Computed values

RPBE run on ScGe2SbS5, 2D sheet, +1% biaxial strain in its plane (remark: doubtful) finished: ionization potential = 6.38 eV